{"compound": "BaSn2Te3", "space_group": "P-3m1", "method": "HSE06 hybrid DFT", "lattice parameter along the a axis [Å]": 4.652, "lattice parameter c [Å]": 11.53, "crystallographic density Dx [g/cm³]": 5.822, "avg. NN distance rNN [Å]": 3.267}
{"compound": "ordered InP0.25As0.75", "space_group": "Amm2, #38", "method": "GFN1-xTB (tight binding)", "V/N [A^3/atom]": 27.7}